Simulation summary

the AgScTe2(001) surface (#113) (18.2 Å film) was studied in HSE06, where its computed bandgap equals 1.30 eV.